{"compound": "orthorhombic CoGa₆Ir₅", "space_group": "Cmmm, #65", "method": "r2SCAN meta-GGA", "average Bader volume per Co atom [Å^3]": 11.6, "average Bader volume per Ir atom [Å^3]": 18.2, "average Bader volume per Ga atom [Å^3]": 10.1}
{"compound": "monoclinic GaPtZn", "space_group": "Cm, #8", "method": "r2SCAN meta-GGA", "average Bader volume per Pt atom [Å^3]": 23.1, "average Bader volume per Zn atom [Å^3]": 13.1, "average Bader volume per Ga atom [Å^3]": 14.2}
{"compound": "triclinic Eu₄LiO₁₂Ti₃", "space_group": "P-1, #2", "method": "r2SCAN meta-GGA", "average Bader volume per Li atom [Å^3]": 2.8, "average Bader volume per Eu atom [Å^3]": 15.0, "average Bader volume per Ti atom [Å^3]": 6.7, "average Bader volume per O atom [Å^3]": 12.5}
{"compound": "monoclinic As₄Pd₇Y₃", "space_group": "C2/m, #12", "method": "r2SCAN meta-GGA", "average Bader volume per Y atom [Å^3]": 14.8, "average Bader volume per Pd atom [Å^3]": 18.1, "average Bader volume per As atom [Å^3]": 19.4}
{"compound": "orthorhombic B₄MoU", "space_group": "Cmmm, #65", "method": "r2SCAN meta-GGA", "average Bader volume per U atom [Å^3]": 17.3, "average Bader volume per Mo atom [Å^3]": 12.7, "average Bader volume per B atom [Å^3]": 8.3}
{"compound": "orthorhombic MgSr₃Zn", "space_group": "Cmcm, #63", "method": "r2SCAN meta-GGA", "average Bader volume per Sr atom [Å^3]": 29.1, "average Bader volume per Mg atom [Å^3]": 50.6, "average Bader volume per Zn atom [Å^3]": 49.6}
{"compound": "SrYB12", "space_group": "P4/mmm", "method": "r2SCAN meta-GGA", "average Bader volume per Sr atom [Å^3]": 16.4, "average Bader volume per Y atom [Å^3]": 15.3, "average Bader volume per B atom [Å^3]": 9.1}
{"compound": "filled skutterudite As₁₂LaRu₄", "space_group": "Im-3, #204", "method": "r2SCAN meta-GGA", "average Bader volume per La atom [Å^3]": 20.9, "average Bader volume per Ru atom [Å^3]": 16.5, "average Bader volume per As atom [Å^3]": 18.8}
{"compound": "orthorhombic C₆H₄INS₂", "space_group": "P2₁2₁2₁, #19", "method": "r2SCAN+rVV10", "average Bader volume per C atom [Å^3]": 10.8, "average Bader volume per H atom [Å^3]": 6.4, "average Bader volume per N atom [Å^3]": 16.9, "average Bader volume per S atom [Å^3]": 20.1, "average Bader volume per I atom [Å^3]": 48.5}
{"compound": "hexagonal C₂InSZr₄", "space_group": "P-6m2, #187", "method": "r2SCAN meta-GGA", "average Bader volume per Zr atom [Å^3]": 13.7, "average Bader volume per In atom [Å^3]": 29.6, "average Bader volume per C atom [Å^3]": 15.1, "average Bader volume per S atom [Å^3]": 21.2}
{"compound": "orthorhombic Ga₂Sn₂Y", "space_group": "Cmcm, #63", "method": "r2SCAN meta-GGA", "average Bader volume per Y atom [Å^3]": 16.9, "average Bader volume per Ga atom [Å^3]": 18.8, "average Bader volume per Sn atom [Å^3]": 29.1}
{"compound": "tetragonal GePdSr", "space_group": "I4₁md, #109", "method": "r2SCAN meta-GGA", "average Bader volume per Sr atom [Å^3]": 19.4, "average Bader volume per Pd atom [Å^3]": 27.0, "average Bader volume per Ge atom [Å^3]": 25.7}
{"compound": "monoclinic Au₂GeSr₂", "space_group": "C2/m, #12", "method": "r2SCAN meta-GGA", "average Bader volume per Sr atom [Å^3]": 20.4, "average Bader volume per Au atom [Å^3]": 34.3, "average Bader volume per Ge atom [Å^3]": 27.7}
{"compound": "Cs2RuF6", "space_group": "I4/mmm", "method": "r2SCAN meta-GGA", "average Bader volume per Cs atom [Å^3]": 34.9, "average Bader volume per Ru atom [Å^3]": 10.3, "average Bader volume per F atom [Å^3]": 16.0}
{"compound": "triclinic C₁₅H₁₅ClF₃NO₃S", "space_group": "P-1, #2", "method": "r2SCAN+rVV10", "average Bader volume per F atom [Å^3]": 14.8}
{"compound": "tetragonal K₂SSb₂Sc₂", "space_group": "I4/mmm, #139", "method": "r2SCAN+rVV10", "average Bader volume per K atom [Å^3]": 24.3, "average Bader volume per Sc atom [Å^3]": 12.0, "average Bader volume per Sb atom [Å^3]": 55.8, "average Bader volume per S atom [Å^3]": 26.0}